Computed values

compound & space group & theory & result \\
\hline
barium nickel copper silicide (BaNiCuSi) & P$\bar{6}$m2 & PET-OMat-S (machine-learned potential) & shear modulus (Hill average) 24.11 GPa; Young's modulus (Hill average) 64.35 GPa; elastic constant C11 146.9 GPa; elastic constant C12 59.78 GPa; elastic constant C13 22.95 GPa; elastic constant C33 100.2 GPa \\
WNi3In2 & P4/mmm & r2SCAN & density of states within about 0.2 eV of the Fermi level 0.664 states/eV per atom \\
intermetallic SrRh$_{2}$Sn$_{2}$ & I4/mmm & HSE06 & calculated band gap 0.00 eV \\
calcium tin phosphide (CaSnP$_{2}$) & I$\bar{4}$2d & r2SCAN & mean electron mass 0.68 electron masses \\